When cubic ordered V3Ga0.5Al0.5 [Pm-3] is calculated with r2SCAN, the plasma frequency is 2.50 eV, the rms Fermi velocity is 1.92 ×10⁵ m/s and the resistivity times mean free path is 16.7 ×10⁻¹⁶ Ω m².